## β-BaZn2As2 (I4/mmm), (101) surface, 11.7 Å film
PBE+D3(BJ) results
ionization energy: 4.40 eV